Within r2SCAN+rVV10 on r2SCAN geometries, cleavage through a sheet of Nb on Rh sites in the (111) plane of Rh (Fm-3m) (4.0 Nb per nm² or 1 per 4 primitive cells of the plane, neutral cell, cut between atomic planes 2.19 Å apart) (remark: the same calculation in r2SCAN missed its lab check; r2SCAN probably overstates the clean faces' magnetism) is found to have an E_seg per Nb atom (bulk → relaxed cleavage surface, negative values weaken cohesion) of 0.31 eV and a relative change in relaxed cleavage energy compared with the pristine crystal of 3.7 %.